Cu (space group Fm-3m, cubic), Al_Cu + N_i defect complex, 108-site supercell, 4.05 Å apart, sharing 1 host neighbour, N beside 6 Cu | DFT-r2SCAN | change in the relaxation volume on pairing -0.1 Å³ | largest displacement of a host atom 0.14 Å | Bader charge of Al 1.77 e | shortest Al-Cu distance 2.48 Å | displacement of Al off the lattice site 0.04 Å | Bader charge of N -1.21 e